Simulation summary

C4H12N10O8 (space group P-1) by r2SCAN+rVV10 shifted to the HSE06 gap → static refractive index n(0) 1.88, optical dielectric constant 3.55, RI at 589 nm 2.12, birefringence in the long-wavelength limit 0.759, Δn(589 nm) 1.247, optical absorption edge at 1 μm⁻¹ (direct transitions only) 2.72 eV